Calculated properties

Compound & Space group & Method & Formation enthalpy [eV/atom] \\
\hline
CdHgZnTe3 & Cm & PET-OMat-S (machine-learned potential) & -0.4 \\
LaNi$_{3}$Rh$_{2}$ & Cmmm, orthorhombic & HSE06 & -0.3 \\